DFT results

Formula	Case	Theory	Remark	Result
B in place of Si at the interface of TiC(111) on 4H-SiC(0001)	3.05×10¹⁴ per cm²	HSE06	the reference site may not be converged; a lone dopant may differ; an idealized interface; the same calculation in r2SCAN failed its lab check on Si and Ge	segregation energy (from the interior of 4H-SiC) -2.12 eV
Si→C substitution at the HfSi2(010)/Si(001) junction interface	impurity sheet density 0.42×10¹⁴ cm⁻²	r2SCAN	another sort of site lies lower; the contact is strongly strained; an idealized interface; this method failed its lab check	segregation energy (from the interior of Si) -0.31 eV; segregation energy (from the interior of HfSi2) -0.99 eV